First-principles data

AlAuGeSe₄ in I4̄, No. 82 by MS2 -> V/N 24.6 Å^3/atom
Ca2Fe2Ge2C in C2/m by PET-OMat-S (machine-learned potential) -> V/N 16.9 Å^3/atom
Co₃As in Pm3̄n, No. 223 by MS-PBEl -> V/N 11.6 Å^3/atom
ZnCu₂Ag₆ in Fmmm, No. 69 by HSE12s -> V/N 16.3 Å^3/atom